Crystal, System, Method, Remark, Result
amorphous SiO2 with 4.1 OH per nm², "reaction O-H* + SiH3Cl → O-SiH3* + HCl (first ligand exchange), 1.45 nm² cell", transition-state theory on HSE06-D3(BJ)//r2SCAN+rVV10 with a CCSD(T) cluster correction, r2SCAN+rVV10 missed its lab check on barriers; one patch of a glass that a learned potential made, "log10 of the rate constant of crossing the barrier in s⁻¹ (from the adsorbed state, 300 °C) 0.7; log10 of the rate constant of crossing the barrier in s⁻¹ (from the adsorbed state, 400 °C) 2.2"
hydroxylated α-Al₂O₃(0001) with 15.3 bridging OH per nm², "reaction O-SiHCl2* + H2O → O-SiHCl(OH)* + HCl (co-reactant's ligand exchange; following O-H* + SiHCl3 → O-SiHCl2* + HCl; the grafted Si is bonded to one O of the surface), 1.37 nm² supercell", transition-state theory on rev-vdW-DF2//r2SCAN+rVV10, r2SCAN+rVV10 missed its lab check on barriers, "log10 of the rate constant of crossing the barrier in s⁻¹ (from the adsorbed state, 300 °C) 7.4; log10 of the rate constant of crossing the barrier in s⁻¹ (from the adsorbed state, 400 °C) 8.1"
clean InP(110), "reaction PH2C(CH3)3(g) → PHC(CH3)3* + H* (dissociative adsorption; PHC(CH3)3 goes to the In atom and H to the P atom) at two top atoms that face each other across a trough (bare In and bare P), 1.47 nm² cell", transition-state theory on RPBE//r2SCAN+rVV10, r2SCAN+rVV10 missed its lab check on barriers, "log10 of the rate constant of crossing the barrier in s⁻¹ (from the adsorbed state, 400 °C) 8.5; log10 of the rate constant of crossing the barrier in s⁻¹ (from the adsorbed state, 550 °C) 9.3; log10 of the rate constant of crossing the barrier in s⁻¹ (from the adsorbed state, 700 °C) 9.8"
clean GaN(10-10), "reaction NH3(g) → NH2* + H* (dissociative adsorption; NH2 goes to the Sc atom and H to the N atom) at two bonded surface atoms (bare Sc and bare N), 1.32 nm² cell", transition-state theory on RPBE//r2SCAN+rVV10, r2SCAN+rVV10 missed its lab check on barriers, "log10 of the rate constant of crossing the barrier in s⁻¹ (from the adsorbed state, 700 °C) 9.9; log10 of the rate constant of crossing the barrier in s⁻¹ (from the adsorbed state, 900 °C) 10.5; log10 of the rate constant of crossing the barrier in s⁻¹ (from the adsorbed state, 1100 °C) 10.9"
unpassivated Cu(110) surface, "reaction WCl5 → WCl4* + Cl* (dissociative adsorption), 1.08 nm² surface cell", transition-state theory on rev-vdW-DF2//r2SCAN+rVV10, r2SCAN+rVV10 missed its lab check on barriers, "log10 of the rate constant of crossing the barrier in s⁻¹ (from the adsorbed state, 100 °C) 10.5; log10 of the rate constant of crossing the barrier in s⁻¹ (from the adsorbed state, 200 °C) 11.0; log10 of the rate constant of crossing the barrier in s⁻¹ (from the adsorbed state, 300 °C) 11.3; log10 of the rate constant of crossing the barrier in s⁻¹ (from the adsorbed state, 400 °C) 11.5"
"hydroxylated bixbyite Y2O3(111), with 3.1 bridging OH per nm²", "reaction O-H* + Ti(NMe2)4 → O-Ti(NMe2)3* + HNMe2 (first ligand exchange), 1.94 nm² cell", transition-state theory on rev-vdW-DF2//r2SCAN+rVV10, r2SCAN+rVV10 missed its lab check on barriers; a higher saddle may lie on the way; other bonds change too, "log10 of the rate constant of crossing the barrier in s⁻¹ (from the adsorbed state, 100 °C) 0.7; log10 of the rate constant of crossing the barrier in s⁻¹ (from the adsorbed state, 200 °C) 3.3; log10 of the rate constant of crossing the barrier in s⁻¹ (from the adsorbed state, 300 °C) 5.0; log10 of the rate constant of crossing the barrier in s⁻¹ (from the adsorbed state, 400 °C) 6.2"
"otherwise uncovered Si(001)-2×1 surface, one Ge atom buried just below the reacting site", "reaction SiH3* → SiH2* + H* (decomposition of an adsorbed fragment; the group's H moves to a surface Si atom that is three or more bonds from its site) at the two atoms of one dimer (Si-SiH3 and Si-H), 2.36 nm² surface cell", transition-state theory on r2SCAN+rVV10, this method missed its lab check on barriers; a bare dimer is flat rather than buckled in some state; a spin crossing wasn't calculated; a structure isn't fully relaxed, log10 of the rate constant of crossing the barrier in s⁻¹ (400 °C) 6.4; log10 of the rate constant of crossing the barrier in s⁻¹ (600 °C) 7.8; log10 of the rate constant of crossing the barrier in s⁻¹ (800 °C) 8.7; log10 of the rate constant of crossing the barrier in s⁻¹ (1000 °C) 9.3
Ge(001)-(2×1) with all other surface sites capped by H, "reaction Ga(C2H5)3(g) → Ga(C2H5)2* + C2H5* (dissociative adsorption) at the two atoms of one dimer (bare Ge and bare Ge), 2.56 nm² surface cell", transition-state theory on r2SCAN+rVV10, this method missed its lab check on barriers, "log10 of the rate constant of crossing the barrier in s⁻¹ (from the adsorbed state, 300 °C) 8.3; log10 of the rate constant of crossing the barrier in s⁻¹ (from the adsorbed state, 400 °C) 8.9; log10 of the rate constant of crossing the barrier in s⁻¹ (from the adsorbed state, 500 °C) 9.4"
H-terminated Si(110) (one H per surface Si atom), "etch step (*Si)(*SiH)SiF2 + HF(g) + HF(g) → (*Si)SiF3 + *SiH2 + HF(g) (HF breaking the Si-Si chain bond, with a second HF as the proton's relay; once the site has reacted with 1 HF), 1.25 nm² surface cell", transition-state theory on rev-vdW-DF2//r2SCAN+rVV10, r2SCAN+rVV10 missed its lab check on barriers; a lower path may exist; other bonds change too, "log10 of the rate constant of crossing the barrier in s⁻¹ (from the adsorbed state, 25 °C) -11.1; log10 of the rate constant of crossing the barrier in s⁻¹ (from the adsorbed state, 250 °C) -1.8; log10 of the rate constant of crossing the barrier in s⁻¹ (from the adsorbed state, 600 °C) 3.1"
GaN(0001) with 0.75 ML F (relative to top-layer Ga), "ligand transfer F* + Hhfac → hfac* + HF, which hands hfac to a top Ga atom (originally bonded to 3 N and 3 F), 1.40 nm² surface cell", transition-state theory on r2SCAN+rVV10, this method missed its lab check on barriers; a higher saddle may lie on the way; other bonds change too; the polar slab has an unscreened field; the products lie above the transition state, "log10 of the rate constant of crossing the barrier in s⁻¹ (from the adsorbed state, 150 °C) 7.2; log10 of the rate constant of crossing the barrier in s⁻¹ (from the adsorbed state, 250 °C) 8.2; log10 of the rate constant of crossing the barrier in s⁻¹ (from the adsorbed state, 350 °C) 8.9"
(0001)-oriented beta-Si₃N₄ with surface concentrations of 6.0 NH₂/nm2 and 6.0 NH/nm2, "reaction N-H* + SiHMe3 → N-SiMe3* + H2 (first ligand exchange), 1.50 nm² supercell", transition-state theory on rev-vdW-DF2//r2SCAN+rVV10, r2SCAN+rVV10 missed its lab check on barriers, "log10 of the rate constant of crossing the barrier in s⁻¹ (from the adsorbed state, 300 °C) -3.0; log10 of the rate constant of crossing the barrier in s⁻¹ (from the adsorbed state, 400 °C) -0.9"
otherwise clean Si(001) 2×1 surface with one C atom in the nearest equivalent outermost-layer site not bonded to the site, "reaction SiH2Cl* → SiHCl* + H* (decomposition of an adsorbed fragment; the group's H moves to a surface Si atom that is three or more bonds from its site, and its Si atom bonds to a surface C atom that is two bonds from its site) at the two atoms of one dimer (Si-SiH2Cl and Si-Cl), 2.36 nm² surface cell", transition-state theory on HSE06-D3(BJ)//r2SCAN+rVV10, r2SCAN+rVV10 missed its lab check on barriers; a lower path may exist; its electronic state is in doubt; the reference surface relaxed to a lower form, log10 of the rate constant of crossing the barrier in s⁻¹ (400 °C) 0.7; log10 of the rate constant of crossing the barrier in s⁻¹ (600 °C) 3.4
otherwise adsorbate-free AlAs(110) surface, "reaction C2H5* + H* → C2H6(g) (recombinative desorption) at two bonded surface atoms (Al-C2H5 and As-H), 1.36 nm² surface cell", transition-state theory on ωB97M-V//r2SCAN+rVV10, r2SCAN+rVV10 missed its lab check on barriers; a higher saddle may lie on the way, log10 of the rate constant of crossing the barrier in s⁻¹ (400 °C) 1.6; log10 of the rate constant of crossing the barrier in s⁻¹ (550 °C) 3.7; log10 of the rate constant of crossing the barrier in s⁻¹ (700 °C) 5.1
otherwise adsorbate-free InN(112̄0) surface, "reaction C2H5* + H* → C2H6(g) (recombinative desorption) at two bonded surface atoms (In-C2H5 and N-H), 1.40 nm² surface cell", transition-state theory on rev-vdW-DF2//r2SCAN+rVV10, r2SCAN+rVV10 missed its lab check on barriers, log10 of the rate constant of crossing the barrier in s⁻¹ (400 °C) 0.3; log10 of the rate constant of crossing the barrier in s⁻¹ (550 °C) 2.6; log10 of the rate constant of crossing the barrier in s⁻¹ (700 °C) 4.1
clean Si(001)-(2×1) under −3.0% biaxial strain, "reaction Bi (adatom) + Si (top layer) → Bi (top layer) + Si (adatom) (an adatom's exchange into the top layer), 2.22 nm² surface cell", transition-state theory on HSE06-D3(BJ)//r2SCAN+rVV10, not checked against measurements, log10 of the rate constant of crossing the barrier in s⁻¹ (400 °C) 5.0; log10 of the rate constant of crossing the barrier in s⁻¹ (600 °C) 6.9; log10 of the rate constant of crossing the barrier in s⁻¹ (800 °C) 8.1; log10 of the rate constant of crossing the barrier in s⁻¹ (1000 °C) 8.9
unpassivated RuO₂(110) surface, "etch step *OH + *OH → *O + H2O(g) (H2O forming from OH and a neighbouring OH; once the site has reacted with 2 HBr), 1.18 nm² surface cell", transition-state theory on r2SCAN+rVV10, not checked against measurements; r2SCAN+rVV10's magnetism here may be an artefact; the initial surface may have a lower form; the products lie above the transition state, log10 of the rate constant of crossing the barrier in s⁻¹ (25 °C) -23.0; log10 of the rate constant of crossing the barrier in s⁻¹ (250 °C) -7.1; log10 of the rate constant of crossing the barrier in s⁻¹ (600 °C) 1.3
"bare GaAs film surface, (110) orientation", "reaction MeOH → OMe* + H* (dissociative adsorption), 1.35 nm² surface cell", transition-state theory on RPBE//r2SCAN+rVV10, r2SCAN+rVV10 missed its lab check on barriers, "log10 of the rate constant of crossing the barrier in s⁻¹ (from the adsorbed state, 300 °C) 2.1; log10 of the rate constant of crossing the barrier in s⁻¹ (from the adsorbed state, 400 °C) 3.7"
ZnF2(110) with one added ZnF2 unit, "ligand transfer F* + AlCl(CH3)2 → Cl* + AlF(CH3)2, which hands Cl to the added Zn atom (originally bonded to 5 F), 1.65 nm² cell", transition-state theory on r2SCAN+rVV10, this method missed its lab check on barriers; a higher saddle may lie on the way; the products lie above the transition state, "log10 of the rate constant of crossing the barrier in s⁻¹ (from the adsorbed state, 150 °C) 8.5; log10 of the rate constant of crossing the barrier in s⁻¹ (from the adsorbed state, 250 °C) 9.4; log10 of the rate constant of crossing the barrier in s⁻¹ (from the adsorbed state, 350 °C) 10.1"
otherwise adsorbate-free GaSb(110) surface, "reaction CH3* + H* → CH4(g) (recombinative desorption) at two top atoms that face each other across a trough (Ga-CH3 and Sb-H), 1.58 nm² surface cell", transition-state theory on RPBE//r2SCAN+rVV10, r2SCAN+rVV10 missed its lab check on barriers, log10 of the rate constant of crossing the barrier in s⁻¹ (400 °C) 4.3; log10 of the rate constant of crossing the barrier in s⁻¹ (550 °C) 5.8; log10 of the rate constant of crossing the barrier in s⁻¹ (700 °C) 6.8
"hydroxylated hexagonal La2O3(0001), with 10.0 OH per nm²", "reaction O-H* + AlEt3 → O-AlEt2* + C2H6 (first ligand exchange), 1.20 nm² cell", transition-state theory on r2SCAN+rVV10, this method missed its lab check on barriers, "log10 of the rate constant of crossing the barrier in s⁻¹ (from the adsorbed state, 100 °C) 5.6; log10 of the rate constant of crossing the barrier in s⁻¹ (from the adsorbed state, 200 °C) 7.0; log10 of the rate constant of crossing the barrier in s⁻¹ (from the adsorbed state, 300 °C) 7.9; log10 of the rate constant of crossing the barrier in s⁻¹ (from the adsorbed state, 400 °C) 8.5"
amorphous InGaZnO₄ surface with 6.9 OH groups per square nanometer, "reaction O-H* + HfCp(NMe2)3 → O-Hf(C5H5)(NMe2)2* + HNMe2 (first ligand exchange), 1.16 nm² supercell", transition-state theory on r2SCAN+rVV10, this method missed its lab check on barriers; a barrierless path may exist; a higher saddle may lie on the way; one patch of a glass that a learned potential made, "log10 of the rate constant of crossing the barrier in s⁻¹ (from the adsorbed state, 100 °C) -4.3; log10 of the rate constant of crossing the barrier in s⁻¹ (from the adsorbed state, 200 °C) -1.0; log10 of the rate constant of crossing the barrier in s⁻¹ (from the adsorbed state, 300 °C) 1.1; log10 of the rate constant of crossing the barrier in s⁻¹ (from the adsorbed state, 400 °C) 2.5"
otherwise clean GaP(110), "reaction AsHC(CH3)3* → AsH* + H* + CH2C(CH3)2(g) (β-hydride elimination; the group's β H atom goes to a surface P atom that is bonded to its site) at two bonded surface atoms (Ga-AsHC(CH3)3 and P-H), 1.25 nm² cell", transition-state theory on r2SCAN+rVV10, not checked against measurements; a lower path may exist, log10 of the rate constant of crossing the barrier in s⁻¹ (400 °C) -3.1; log10 of the rate constant of crossing the barrier in s⁻¹ (550 °C) 0.2; log10 of the rate constant of crossing the barrier in s⁻¹ (700 °C) 2.5
"hydroxylated monoclinic HfO₂(1̄11), with 2.3 terminal OH and 2.3 bridging OH per nm²", "reaction OH* + MeOH → OMe* + H2O (surface group's replacement), 1.31 nm² supercell", transition-state theory on r2SCAN+rVV10, not checked against measurements; the barrier may be largely the molecule's release from another site; the products lie above the transition state, "log10 of the rate constant of crossing the barrier in s⁻¹ (from the adsorbed state, 100 °C) 7.6; log10 of the rate constant of crossing the barrier in s⁻¹ (from the adsorbed state, 200 °C) 8.7; log10 of the rate constant of crossing the barrier in s⁻¹ (from the adsorbed state, 300 °C) 9.4; log10 of the rate constant of crossing the barrier in s⁻¹ (from the adsorbed state, 400 °C) 9.9"
"fluorinated bixbyite In2O3(111), with 3.4 F per nm²", "ligand transfer F* + SiCl3(CH3) → Cl* + SiFCl2(CH3), which hands Cl to a top In atom (originally bonded to 3 O and 3 F), 1.78 nm² cell", transition-state theory on HSE06-D3(BJ)//r2SCAN+rVV10, r2SCAN+rVV10 missed its lab check on barriers; the reagent may bind far more strongly at the surface's O, "log10 of the rate constant of crossing the barrier in s⁻¹ (from the adsorbed state, 150 °C) 2.2; log10 of the rate constant of crossing the barrier in s⁻¹ (from the adsorbed state, 250 °C) 3.9; log10 of the rate constant of crossing the barrier in s⁻¹ (from the adsorbed state, 350 °C) 5.1"